Computed values

| Compound | Case | Theory | Remark | Result |
|---|---|---|---|---|
| an isolated pair of neutral Si and Kr atoms | lowest electronic state found, spin-unrestricted | scalar-relativistic r2SCAN | - | expectation value of S² (0.2 Å apart) 0.00; expectation value of S² (0.25 Å apart) 6.01; expectation value of S² (0.3 Å apart) 6.01; expectation value of S² (0.35 Å apart) 6.01; expectation value of S² (0.4 Å apart) 6.01; expectation value of S² (0.45 Å apart) 6.01 |
| HCl attack on a Si(OH)3-OSi(OH)3 cluster representing SiO2 with Si–O bond rupture in aqueous medium | associative mechanism, 3 additional explicit waters, preformed etchant complex at 1 mol/L | PBE0-D3(BJ)/SMD//B3LYP-D4 | this method missed its lab check; the change with temperature is unreliable | log10 of the Eyring rate per bond in s⁻¹ (80 °C, 1 mol/L of preassociated etchant) -1.1 |